A vacancy of N in beta-Si3N4 (P63/m) (on the N site with 3 Si neighbours at a mean 1.73 Å, net spin 1 μB at charge +2 and 0 μB at charge +1) was studied in DD-r2SCAN (remark: one charge is never the lowest (negative U)), where its generalised configuration coordinate offset ΔQ between the +2 and +1 charge states equals 2.91 amu^½ Å and its maximum displacement of any atom between the q = +2 and q = +1 geometries equals 0.30 angstrom. The V_O–Nb_Hf pair in baddeleyite-type HfO2 (O site with 3 Hf ligands, mean bond length 2.08 Å, net spin moment 0 μB when the charge is +3 and 1 μB when it is +2) was studied in HISS (remark: the pair isn't bound at some charges), where its generalised configuration coordinate offset ΔQ between the +3 and +2 charge states equals 2.08 amu^½ Å and its maximum displacement of any atom between the q = +3 and q = +2 geometries equals 0.19 angstrom. Within DD-r2SCAN, a Ti_i center in 4H-SiC (spin-polarized, total moment 0 μB at charge state +4 and 1 μB at charge state +3) (remark: an unsure charge correction) is found to have a generalised configuration coordinate offset ΔQ between the +4 and +3 charge states of 1.16 amu^½ Å and a maximum displacement of any atom between the q = +4 and q = +3 geometries of 0.12 angstrom.